DFT results

AsGaInSb (Pmm2, orthorhombic), ε$_{biax}$ = -1.5% in the (001) plane by DFT-PBEsol => lowest zone-center optical phonon frequency (negative if imaginary) 45.03 cm-1
rock-salt PbSe (Fm-3m), +1% biaxial strain in the (001) plane by revTPSS => lowest zone-center optical phonon frequency (negative if imaginary) 44.78 cm-1
LaZn2GaAs (P4/nmm) by PET-OMat-S (machine-learned potential) => lowest zone-center optical phonon frequency (negative if imaginary) 36.91 cm-1
GaI$_{3}$ (gallium triiodide), isolated sheet by DFT-PBEsol => lowest zone-center optical phonon frequency (negative if imaginary) 45.47 cm-1